With LAK on r²SCAN geometries, we obtain for an O atom (neighbours Zn at 2.01 Å (which has 4 O), Zn at 2.10 Å (4 O), In at 2.13 Å (4 O), In at 2.28 Å (6 O); 2.85 Å from the defect) at an O vacancy (charge 0; the missing O was bonded to 1 In, 1 Ga and 2 Zn; nearest metals Ga at 1.6 Å, Zn at 1.8 Å, In at 2.2 Å, Zn at 2.6 Å and Ga at 3.5 Å) in reduced-density amorphous InGaZnO4 (ρ = 5.53 g cm⁻³) (remark: such values missed their lab check; a learned potential made the glass) a quadrupole coupling C_Q of ¹⁷O of 2.10 MHz and a field-gradient asymmetry η of 0.51.